{"formula": "Si dangling bond back-bonded to three Si atoms near the Al₂O₃/Si(001) interface", "case": "0.9 Å into the Si from interface 1, the upper (001) face of Si against Al2O3, total charge 0, reaction: Si-H + NH3 → Si-NH2 + H2", "xc": "HISS", "remark": "one path at one site in one model; an end point may not be fully relaxed; the path dips below its start; not checked against measurements", "initial-state energy E_IS referenced to the isolated neutral passivated dangling bond and NH₃(g) [eV]": 0.91}